1. I adatom on free-standing monolayer 2H-WS2: rev-vdW-DF2 thermodynamically stable charge state with the Fermi level at mid-gap 0.00 e
2. W-substitutional Te in freestanding ML 2H-WTe2: dielectric-dependent range-separated hybrid r2SCAN thermodynamically stable charge state with the Fermi level at mid-gap 0.00 e, upper limit of the stable charge-state range 1 e, stable charge state, min. -2 e
3. W on Mo's site beside O on S's site in free-standing monolayer 2H-MoS2: rev-vdW-DF2 thermodynamically stable charge state with the Fermi level at mid-gap 0.00 e
4. P on B's site in free-standing monolayer h-BN: r2SCAN+rVV10 thermodynamically stable charge state with the Fermi level at mid-gap 0.00 e
5. Bi on Ga's site in free-standing monolayer GaSe: rev-vdW-DF2 thermodynamically stable charge state with the Fermi level at mid-gap 0.00 e
6. an adatom of In on free-standing monolayer 1T-HfS2: HSE thermodynamically stable charge state with the Fermi level at mid-gap 1 e, upper limit of the stable charge-state range 1 e, stable charge state, min. 0.00 e
7. Te-site O2 substitutional in a freestanding trigonal-prismatic (2H) MoTe2 monolayer: dielectric-dependent range-separated hybrid r2SCAN thermodynamically stable charge state with the Fermi level at mid-gap 0.00 e, upper limit of the stable charge-state range 1 e, stable charge state, min. -1 e
8. an adatom of Sb on free-standing monolayer phosphorene: rev-vdW-DF2 thermodynamically stable charge state with the Fermi level at mid-gap 0.00 e
9. As_S in free-standing monolayer 1T-ZrS2: r2SCAN+rVV10 (remark: a further charge may be stable) thermodynamically stable charge state with the Fermi level at mid-gap -1 e
10. O_S in free-standing monolayer penta-PdS2: dielectric-dependent range-separated hybrid r2SCAN (remark: a charge is only barely stable) thermodynamically stable charge state with the Fermi level at mid-gap 0.00 e, upper limit of the stable charge-state range 1 e, stable charge state, min. -1 e
11. a vacancy of W in free-standing monolayer 2H-WSe2: rev-vdW-DF2 thermodynamically stable charge state with the Fermi level at mid-gap 0.00 e
12. substrate-free 1L 2H-MoSe2 containing an intralayer N interstitial: r2SCAN+rVV10 thermodynamically stable charge state with the Fermi level at mid-gap 0.00 e
13. Sb adatom on a freestanding 1T-phase SnSe2 monolayer: dielectric-dependent range-separated hybrid r2SCAN (remark: a further charge may be stable) thermodynamically stable charge state with the Fermi level at mid-gap 1 e, upper limit of the stable charge-state range 2 e, stable charge state, min. 0.00 e
14. H on Se's site in free-standing monolayer 1T-ZrSe2: HSE thermodynamically stable charge state with the Fermi level at mid-gap 1 e, upper limit of the stable charge-state range 1 e, stable charge state, min. 0.00 e
15. N adatom (on S face) on free-standing Janus 2H-MoSSe monolayer: rev-vdW-DF2 thermodynamically stable charge state with the Fermi level at mid-gap 0.00 e
16. Pt adatom on a freestanding 1T-phase SnS2 monolayer: rev-vdW-DF2 thermodynamically stable charge state with the Fermi level at mid-gap 0.00 e